DFT results

| Formula | Symmetry | Theory | Result |
|---|---|---|---|
| Tb₄Bi₃ | I4̄3d | r2SCAN+rVV10 | Tb 5d contribution to N(E_F) in states per eV per Tb atom 0.89; Bi 6s contribution to N(E_F) in states per eV per Bi atom 0.007; Bi 6p contribution to N(E_F) in states per eV per Bi atom 0.079 |
| CrCo₂Pd₆ | Fmmm | DFT-r2SCAN | Cr 3d contribution to N(E_F) in states per eV per Cr atom 1.17; Co 3d contribution to N(E_F) in states per eV per Co atom 0.75; Pd 4d contribution to N(E_F) in states per eV per Pd atom 0.40 |
| Pt₈Zn₂Ga | C2/m | DFT-r2SCAN | Pt 5d contribution to N(E_F) in states per eV per Pt atom 0.83; Zn 3d contribution to N(E_F) in states per eV per Zn atom 0.011; Ga 4s contribution to N(E_F) in states per eV per Ga atom 0.058; Ga 4p contribution to N(E_F) in states per eV per Ga atom 0.20 |
| WFe₂Ni₂ | C2/m | DFT-r2SCAN | W 5d contribution to N(E_F) in states per eV per W atom 0.48; Fe 3d contribution to N(E_F) in states per eV per Fe atom 0.57; Ni 3d contribution to N(E_F) in states per eV per Ni atom 0.46 |